r²SCAN+rVV10 gives a free-standing (210) film of 7 cation layers cut from antipolar orthorhombic (Pbca) ZrO2 (indexed on a 10.1 × 5.3 × 5.1 Å cell, bare) (remark: not checked against measurements) a surface stress along the 5.08 Å cell edge (tensile positive) of -1.74 N/m, a diagonal component of the surface stress tensor perpendicular to the 5.08 Å lattice vector (tension taken as positive) of 3.54 N/m and an absolute off-diagonal component of the surface stress tensor, with one axis along the 5.08 Å cell edge of 0.00 N/m.